Computed values

Al3Ti (I4/mmm), randomly placed Ti atoms on Al sites, D022 structure, 12.0 per 100 lattice sites, or 16% of the Al sites; r2SCAN on PBEsol geometries; approximate Ti share of the projected DOS at the Fermi level: 95 %; approximate Al share of the projected DOS at the Fermi level: 5 %
amorphous Mo65P35 (a-Mo65P35), rapidly cooled from the liquid state; r2SCAN on PBEsol geometries (remark: a learned potential made the glass); approximate Mo share of the PDOS at EF: 96 %; approximate P share of the PDOS at EF: 4 %
NiAl (Pm-3m), randomly placed interstitial C atoms, 2.8 per 100 lattice sites, begun on the site that a DFT search chose; r2SCAN on PBEsol geometries (remark: the interstitials may not be on their most stable site; many interstitials left their starting site); approximate Ni share of the projected DOS at the Fermi level: 90 %; approximate Al share of the projected DOS at the Fermi level: 9 %; approximate C share of the projected DOS at the Fermi level: 2 %